DFT results

Formula & System & Functional & Remark & ∫(ρ↑ − ρ↓) dV over the atom's Voronoi cell [electrons] \\
\hline
monoclinic HfO$_{2}$ & complex of yttrium at the hafnium position and yttrium at the hafnium position, charge -1, spin 1/2, about C1 symmetry, nucleus: Y with 7 O at 2.17 to 2.34 Å, part of the defect, 2.33 Å from the atom with the most spin & PBEsol on HSE06 geometries & a lower, rearranged state exists & -0.005 \\